1. thermal ALD of TiSi2 on Si/Ti-terminated C54-TiSi2(131) (axes a < b < c) from Ti(CH3)Cl3, then SiH2I2, doses: 10 Pa for 2 s then 100 Pa for 10 s, with 5 s purges: a mean-field microkinetic model on r2SCAN+rVV10//rev-vdW-DF2 (worse than guessing on published processes) (remark: this model missed its lab check; growth from the precursor alone may be false; the model has no sink for the precursor's carbon, so any that stays limits growth; saturation is unsure, as dense layers rebuild the surface; no growth of TiSi2, with solid SiC favoured; that may be false, as this functional puts deposition too far uphill) net number of Si atoms deposited per unit area per cycle at 100 °C 0.00 atoms/nm², net number of Ti atoms deposited per unit area per cycle at 100 °C 0.00 atoms/nm²